DFT results

With HSE06 on r2SCAN geometries, we obtain for an O atom (neighbours Ga at 1.85 Å (which has 3 O), Zn at 2.01 Å (4 O), Zn at 2.04 Å (4 O), Zn at 2.12 Å (5 O); 3.21 Å from the defect) at an O vacancy (charge +1; the missing O was bonded to 2 In, 1 Ga and 1 Zn; nearest metals Ga at 1.7 Å, In at 2.4 Å, Zn at 2.6 Å, In at 2.8 Å and Zn at 3.2 Å) in InGaZnO₄ in the amorphous state (remark: a learned potential made the glass; this form is never the stable one in HSE06) a s-projected atomic spin population (PAW sphere) of 0.006 electrons and a p-electron spin moment of the atom within its PAW sphere of 0.043 electrons.